r2SCAN meta-GGA run on cubic yttria, O–H defect pair (O_{i}–H_{i}), net charge -1 e (remark: such values missed their lab check, which had only other elements) finished: initial-state E_B(defective) − E_B(pristine) for Y 3d, averaged over 2 atoms 2.2 Å from the defect center = -0.15 eV, Y 3d E_B(defective) − E_B(pristine) in the initial-state picture for an atom 2.5 Å from the defect centre = -0.22 eV, Y 3d E_B(defective) − E_B(pristine) in the initial-state picture for an atom 2.8 Å from the defect centre = -0.16 eV, Y 3d E_B(defective) − E_B(pristine) in the initial-state picture for an atom 3.8 Å from the defect centre = -0.35 eV, Y 3d E_B(defective) − E_B(pristine) in the initial-state picture for an atom 4.6 Å from the defect centre = -0.38 eV, Y 3d E_B(defective) − E_B(pristine) in the initial-state picture for an atom 4.7 Å from the defect centre = -0.41 eV